Calculated properties

| compound | symmetry | method | λ_ep (r2SCAN) |
|---|---|---|---|
| spinel CuCo2S4 | - | linear response in r2SCAN | 0.53 |
| 1H-CaAlSi | - | linear response in r2SCAN | 0.86 |
| Pd3Pb | I4/mmm, tetragonal | linear response in r2SCAN | 0.21 |
| SrAg2Si2 | I4/mmm, tetragonal | linear response in r2SCAN | 0.26 |